- decomposition of adsorbed CH3NCH to adsorbed CH3N and adsorbed CH on the Co(0001) surface: RPBE//rev-vdW-DF2 (remark: the barrier may be too low, as DFT didn't follow the whole path) forward activation barrier from the adsorbed reactant 1.03 eV
- added Ru atom in a-TiO2, charge state +3, E_F at midgap, averaged over the lowest-energy site of each cell: HSE06 on r2SCAN geometries (remark: not checked against measurements; a learned potential made the glass) insertion energy relative to an isolated Ru atom -6.44 eV
- hexagonal InN (indium nitride) [P63mc, no. 186], 90° Shockley partial on (0001), Burgers vector 1/3⟨1-100⟩, line along ⟨11-20⟩, glide plane (0001), core structure: glide set, with the double-period reconstruction, dipole array with cores 17 Å apart: DFT-r2SCAN (remark: not checked against measurements; the cell has little or no gap, so it may not be converged; depends a little on where the elastic correction puts the line) E_c at r_0 = b, In/N core average 0.483 eV/Å
- Cl⁻ production by DEA to gas-phase BiCl2 with BiCl as the neutral fragment: ωB97M-V//ωB97X-D3(BJ) (remark: not checked against measurements) thermodynamic threshold (T = 0 K) -0.83 eV